First-principles data

[DFT-HSE06] ordered Rb0.5K0.5Mg3CdP3 (Fmm2): D_calc = 2.899 g cm⁻³, nearest-neighbor distance averaged over all atoms = 2.713 angstrom, cell parameter a = 8.687 angstrom, unit cell dimension b = 8.723 angstrom, lattice constant c = 20.59 angstrom, average bond length from K to its 20 closest atoms = 4.028 angstrom
[DFT-PBEsol] Pd10Au2In3Bi (Pmmm): E_f = -0.40 eV atom⁻¹
[PET-OMat-S (machine-learned potential)] Al2Bi2BaO7 (R32), germanium at the bismuth position (GeBi), 1 out of 8: substitutional energy = -0.28 eV
[DFT-HSE06] Mg3Cd3Zn2Se8 (P-4), In substituting for Cd (site 2 of 2), 1 in 6 (remark: doubtful: it includes the strain energy of another functional's geometry): substitutional energy = 1.28 eV
[DFT-HSE06] ordered Cd0.4Hg0.2Zn0.4S (Cm): theoretical band-gap energy = 1.95 eV
[DFT-r2SCAN] Pt2FeV (P4/mmm), neutral vanadium vacancy (Vac_V), 32 atoms per supercell (remark: doubtful): D(E) averaged from about 0.4 eV below to about 0.4 eV above EF = 0.540 states/eV per atom, spin polarization around the Fermi energy = -66.36 %, net spin magnetic moment per cell = 11.6 μB, maximum site-projected spin moment = 3.264 μB
[DFT-r2SCAN] Sc4InBiN2 (P-6m2), neutral Bi vacancy, 32-atom cell: D(E) averaged from about 0.4 eV below to about 0.4 eV above EF = 0.486 states/eV per atom
[DFT (LDA)] ordered NiTe0.5Se1.5 (C2/m): D(E) averaged from about 0.4 eV below to about 0.4 eV above EF = 0.520 states/eV per atom
[DFT (LDA)] NaGeCl3 (R3c), neutral germanium vacancy (VGe), 30-atom simulation cell, with respect to the elemental phases (remark: doubtful: it includes the strain energy of another functional's geometry): ΔEf = 1.30 eV
[DFT-HSE06] Li2SnF6 (P321): E_f = -2.84 eV atom⁻¹
[DFT-r2SCAN] Pd3RuSiGe3 (Pm): E_f = -0.43 eV atom⁻¹
[SevenNet-l3i5 (machine-learned potential)] Au4NiY5 (110) surface (P4/mmm), film thickness 5.0 Å: γ_surf = 0.67 J/m²
[DFT-PBEsol] Au2RhBa5 (Pbam): E_f = -0.44 eV atom⁻¹
[DFT-PBEsol] SnAu2BaS4 (010) surface (I222), film thickness 3.8 Å: theoretical minimum vertical band gap = 2.186 eV
[DFT-r2SCAN] AuSrAs (P-6m2): cell parameter a = 4.481 angstrom, lattice constant c = 12.85 angstrom
[DFT-HSE06] RbIn5S8 (C2/m), Br substituting for S (site 4 of 4), 1 in 16: theoretical maximum gap around the Fermi energy = 2.136 eV, theoretical energy of the lowest unoccupied state relative to the highest occupied state = 0.000 eV
[r²SCAN+SOC] CaYPt2 (P4/mmm), neutral Ca-on-Y antisite, 32-atom cell, from the pure elements (remark: doubtful: it includes the strain energy of another functional's geometry): ΔEf = 0.87 eV
[DFT (LDA)] Al3In3SeSTe4 (Cm) (remark: doubtful: it includes the strain energy of another functional's geometry): mixing energy relative to In3Al3S2Te4 and In3Al3Se2Te4 in the Cm structure = 0.691 meV atom⁻¹
[N12] InPd2Sb (P-6m2), tin at the indium position (SnIn), 1 out of 8: D(E) averaged from about 0.4 eV below to about 0.4 eV above EF = 0.493 states/eV per atom
[DFT-r2SCAN] ordered ScTe0.5Se0.5 (11-20) surface (P63/mmc), film thickness 5.8 Å: D(E) averaged from about 0.4 eV below to about 0.4 eV above EF = 0.632 states/eV per atom
[WC] Fe2NbZrP2 (Pmn21): D(E) averaged from about 0.4 eV below to about 0.4 eV above EF = 0.664 states/eV per atom
[LAK] InScS2 (11-20) surface (R-3m), film thickness 7.4 Å (remark: doubtful: it includes the strain energy of another functional's geometry): γ_surf = 0.57 J/m²
[DFT-HSE06] SnAu (Pm-3m), (110) surface, 14.8 Å film: D(E) averaged from about 0.2 eV below to about 0.2 eV above EF = 0.338 states/eV per atom
[MACE-MPA-0 (machine-learned potential)] LuAlSi (Cmcm), (110) surface, 14.7 Å film: γ_surf = 1.33 J/m²
[DFT-r2SCAN] AlIn4N2As3 (R3m): average volume per atom = 21.7 Å³/atom
[DFT-PBEsol] PdHf2P2 (11-20) surface (P63/mmc), film thickness 7.8 Å: D(E) averaged from about 0.2 eV below to about 0.2 eV above EF = 0.392 states/eV per atom
[DFT-HSE06] In3Ag3Mg (10-11) surface (R-3), film thickness 12.7 Å: theoretical band-gap energy = 0.00 eV
[AM05] SrRbCsSe2O8 (R3m) (remark: doubtful: it includes the strain energy of another functional's geometry): E_f = -1.33 eV atom⁻¹
[DFT-PBEsol] Al2LaGe2 (P-3m1), cadmium at the aluminum position (CdAl), 1 out of 12: D(E) averaged from about 0.4 eV below to about 0.4 eV above EF = 0.351 states/eV per atom
[DFT-r2SCAN] Ni2Nb3 (110) surface (I4/mmm), film thickness 4.5 Å: E_vac − EF = 4.44 eV
[SevenNet-0 (machine-learned potential)] Al5S8 (001) surface (F-43m), film thickness 9.8 Å: γ_surf = 0.05 J/m²
[DFT-HSE06] CoNbGe (F-43m), neutral cobalt self-interstitial (Co_i), 48 atoms per supercell (remark: doubtful: the moment doesn't fit the electron count, so bands are partly filled on this k-mesh): theoretical maximum gap around the Fermi energy = 1.186 eV, theoretical energy of the lowest unoccupied state relative to the highest occupied state = 0.000 eV, net spin magnetic moment per cell = 2.25 μB, maximum site-projected spin moment = 1.720 μB